First-principles data

crystal	system	functional	remark	quadrupole coupling C_Q of ¹⁷O [MHz]
a-InGaZnO4 cooled at a rate of 270 × 10¹² K/s	O atom (bonded to 2 In, 1 Ga and 1 Zn; 3.74 Å from the defect) at an O vacancy holding one H (charge -1; as H on metal; the missing O was bonded to 1 In, 1 Ga and 2 Zn; nearest metals Zn at 1.7 Å, Zn at 1.8 Å, Ga at 1.8 Å, In at 2.6 Å and Zn at 3.3 Å)	HSE06 on r2SCAN geometries	such values missed their lab check; a learned potential made the glass; it may ionize in a larger cell; metals trap two of the electrons, and in HSE06 such forms are almost never as stable as charge +1	2.96